Computed values

(0001) GdZnIn surface [No. 194], outermost layer half a plane of Gd, subsurface ZnIn; DFT (r2SCAN); work function φ 2.50 eV